At the DFT-HSE06 level, ZnGeAsP (Cc, no. 9) shows a calculated least direct gap of 1.63 eV, a density of 4.73 g/cm³ and an energy above competing phases of 3 meV/atom.
At the r2SCAN+rVV10 level, CsPbH3 (Pm-3m) shows a formation energy of 0.01 eV per atom.